## WMo₇N₈ (P-6m2, no. 187), under uniaxial strain of -3% in the [1-100] direction
DFT-PBE results
calculated electronic band gap: 0.00 eV